Calculated properties

sapphire (Al₂O₃), nearest-neighbor Cl_O–C_O pair, charge 0, spin 1/2, about C1 symmetry, nucleus: Al with 5 O at 1.86 to 2.08 Å and 1 C at 1.90 Å, 1.9 Å from the atom with the most spin / HSE06 (remark: the isotropic part lacks core polarization) / principal ²⁷Al hyperfine coupling of smallest magnitude -8.51 MHz / intermediate-magnitude principal component of A(²⁷Al) -19.5 MHz / largest-magnitude principal value of the ²⁷Al hyperfine tensor -20.2 MHz
w-AlN, nearest-neighbor C_N–C_N pair, charge -1, spin 1/2, about Cs symmetry, nucleus: Al with 1 C at 1.91 Å and 3 N at 1.91 to 1.93 Å, 1.91 Å from the atom with the most spin / HSE06 (remark: the isotropic part lacks core polarization) / principal ²⁷Al hyperfine coupling of smallest magnitude 7.97 MHz / intermediate-magnitude principal component of A(²⁷Al) 8.07 MHz / largest-magnitude principal value of the ²⁷Al hyperfine tensor 13.9 MHz